* Al<sub>3</sub>CoRu<sub>2</sub> (P4/mmm): r2SCAN elastic constant C33 356.6 GPa, elastic constant C44 134.5 GPa, Poisson's ratio (Hill average) 0.257, longitudinal speed of sound in a polycrystal 7.076 km/s, transverse speed of sound in a polycrystal 4.047 km/s, elastic Debye temperature 574.3 K
* Ti8NiZn3 (P4/mmm): PBEsol elastic constant C33 144.2 GPa, elastic constant C44 100.4 GPa, Poisson's ratio (Hill average) 0.327, longitudinal speed of sound in a polycrystal 5.852 km/s, transverse speed of sound in a polycrystal 2.970 km/s, elastic Debye temperature 399.3 K
* Li<sub>2</sub>N<sub>2</sub>Th (P-3m1): PBEsol elastic constant C33 181.7 GPa, elastic constant C44 59.15 GPa, Poisson's ratio (Hill average) 0.272, longitudinal speed of sound in a polycrystal 5.370 km/s, transverse speed of sound in a polycrystal 3.007 km/s, elastic Debye temperature 426.5 K
* AgAl<sub>3</sub>Ni<sub>2</sub> (P3m1): PBEsol elastic constant C33 267.4 GPa, elastic constant C44 47.53 GPa, Poisson's ratio (Hill average) 0.335, longitudinal speed of sound in a polycrystal 5.574 km/s, transverse speed of sound in a polycrystal 2.775 km/s, elastic Debye temperature 387.3 K
* AuC<sub>2</sub>GeHf<sub>4</sub> (P-6m2): PBEsol elastic constant C33 296.5 GPa, elastic constant C44 66.22 GPa, Poisson's ratio (Hill average) 0.293, longitudinal speed of sound in a polycrystal 4.579 km/s, transverse speed of sound in a polycrystal 2.476 km/s, elastic Debye temperature 328.1 K
* AuPd<sub>3</sub>Sn<sub>6</sub> (R-3m): PBEsol elastic constant C33 160.5 GPa, elastic constant C44 29.97 GPa, Poisson's ratio (Hill average) 0.368, longitudinal speed of sound in a polycrystal 3.782 km/s, transverse speed of sound in a polycrystal 1.729 km/s, elastic Debye temperature 207.6 K
* Nb4Cu3 (P6/mmm): PBEsol elastic constant C33 376.3 GPa, elastic constant C44 71.22 GPa, Poisson's ratio (Hill average) 0.324, longitudinal speed of sound in a polycrystal 5.662 km/s, transverse speed of sound in a polycrystal 2.889 km/s, elastic Debye temperature 391.9 K
* AlPd<sub>6</sub>Te (P4/mmm): r2SCAN elastic constant C33 200.1 GPa, elastic constant C44 50.53 GPa, Poisson's ratio (Hill average) 0.371, longitudinal speed of sound in a polycrystal 4.565 km/s, transverse speed of sound in a polycrystal 2.066 km/s, elastic Debye temperature 277.6 K
* Br<sub>5</sub>ClCs<sub>2</sub>Ti (I4mm), constrained to the Cs<sub>2</sub>HfClBr<sub>5</sub> lattice: PBEsol elastic constant C33 13.53 GPa, elastic constant C44 5.95 GPa, Poisson's ratio (Hill average) 0.249, longitudinal speed of sound in a polycrystal 1.901 km/s, transverse speed of sound in a polycrystal 1.099 km/s, elastic Debye temperature 111.7 K
* Hf2Co2Au (P4/mbm): PBEsol elastic constant C33 217.2 GPa, elastic constant C44 81.39 GPa, Poisson's ratio (Hill average) 0.340, longitudinal speed of sound in a polycrystal 4.274 km/s, transverse speed of sound in a polycrystal 2.103 km/s, elastic Debye temperature 282.9 K
* CoGa<sub>3</sub>Ni<sub>2</sub> (P4/mmm): PBEsol elastic constant C33 198.6 GPa, elastic constant C44 102.1 GPa, Poisson's ratio (Hill average) 0.369, longitudinal speed of sound in a polycrystal 5.290 km/s, transverse speed of sound in a polycrystal 2.406 km/s, elastic Debye temperature 355.4 K
* AgCd<sub>2</sub>InSe<sub>4</sub> (I-42m): AM05 elastic constant C33 64.74 GPa, elastic constant C44 21.38 GPa, Poisson's ratio (Hill average) 0.376, longitudinal speed of sound in a polycrystal 3.602 km/s, transverse speed of sound in a polycrystal 1.607 km/s, elastic Debye temperature 177.5 K